## antiferroelectric PZO, bismuth on the zirconium site (BiZr)
HSE06 results
minimum Bi–O interatomic distance in charge state +1: 2.06 Å
Bi displacement from the ideal lattice site, charge state +1: 0.07 Å
minimum Bi–O interatomic distance in charge state -1: 2.27 Å
Bi displacement from the ideal lattice site, charge state -1: 0.06 Å
minimum Bi–O interatomic distance in charge state -3: 2.22 Å
Bi displacement from the ideal lattice site, charge state -3: 0.55 Å